Simulation summary

Formula & Symmetry & System & Theory & Remark & Result \\
\hline
thortveitite-type indium germanate & C2/m & +1.5% biaxial strain in the (001) plane & DFT-PBEsol & - & total energy per atom referenced to zero strain 3.202 meV/atom; avg. in-plane stress (+ = tension) 2.609 GPa \\
In3AlP2As2 & Amm2 & +0.5% uniaxial strain along [001] & hybrid DFT (HSE06) & - & longest center-to-vertex distance in the P coordination polyhedron 2.593 Å; ⟨ε⊥⟩ -0.170 % \\
Rh2PdZn3 & P4/mmm & +0.5% biaxial strain in the (100) plane & DFT-PBEsol & - & lowest zone-center optical phonon frequency (negative if imaginary) 106.6 cm^-1 \\
Ba5CaSi2O2 & Imm2 & - & DFT (r2SCAN) & - & crystallographic density Dx 4.653 g/cm3; avg. NN distance rNN 2.702 Å; a-axis lattice constant 7.511 Å; lattice parameter b 10.22 Å; cell parameter along the c axis 7.575 Å; average bond length from Ca to its 2 closest atoms 2.413 Å \\
Ba2SrSc4O9 & R-3m & - & SevenNet-0 (machine-learned potential) & - & volume per atom 14.6 Å³ per atom \\
CuAgCdSnS4 & I-4 & - & MS-PBEl & - & formation energy -0.31 eV per atom \\
CuCdHgAs2O8 & P1 & - & r2SCAN+D3(BJ) & doubtful & harmonic mean of the directional hole effective masses 2.451 m0 \\
LaPtAsO6 & P312 & - & hybrid DFT (HSE06) & without LO-TO splitting & highest phonon wavenumber at q = 0 (without LO–TO splitting) 738 cm^-1 \\
InMoO4F & C2/m & +1.5% uniaxial strain along [001] & HSE06+BSE & doubtful: the k-points may have missed a band edge, or a crossing of bands & Eb (lowest direct exciton) 2.215 eV \\
CdZnSSe & P-4m2 & on the lattice of MgZnSSe & DFT (r2SCAN) & without LO-TO splitting & highest phonon wavenumber at q = 0 (without LO–TO splitting) 315 cm^-1 \\
TiCrC2 & R3m & - & DFT (r2SCAN) & without LO-TO splitting & highest phonon wavenumber at q = 0 (without LO–TO splitting) 715 cm^-1 \\
TiMoAl2 & Imm2 & - & BEEF-vdW & - & formation energy -0.28 eV per atom \\